We ran DFT (r2SCAN) on tetragonal Ba₂Zn (I4/mmm, no. 139) and found that its cell volume per atom is 43.7 Å^3/atom.